LDA on r²SCAN+rVV10 geometries predicts that a free-standing (101) film of 6 cation layers cut from tetragonal (P42/nmc) Hf0.5Zr0.5O2 (indexed on a 3.6 × 3.6 × 5.2 Å cell, Hf and Zr in alternate planes, bare, doped with 2 N for O and 1 O vacancy per 45 Å² cell, dopants in the middle layers) (remark: not checked against measurements; the doped film is only metastable; includes a rearrangement of a face) has an unsigned change in vacuum-level step relative to the undoped film of 0.26 eV.
LDA on r²SCAN+rVV10 geometries gives an isolated slab with 6 metal-atom layers built from bulk P42/nmc ZrO2 in the (101) orientation (hkl with respect to a = 3.6 Å, b = 3.6 Å, c = 5.2 Å, both faces with 2 adsorbed H2O, 2 Al on Zr sites and 1 O vacancy per 45 Å² supercell, dopants at the film centre) (remark: not checked against measurements; the doped film is only metastable; sensitive to the arrangement of H) an unsigned change in vacuum-level step relative to the undoped film of 0.57 eV.
r²SCAN on r²SCAN+rVV10 geometries gives a slab model of the monoclinic ZrO2 (-111) surface (P21/c, free-standing, 6 cation layers) (with 2 H2O taken up on each face, doped with 1 Ge for Zr per 44 Å² cell, dopants in the middle layers) (remark: not checked against measurements; sensitive to the arrangement of H) an unsigned change in vacuum-level step relative to the undoped film of 0.00 eV.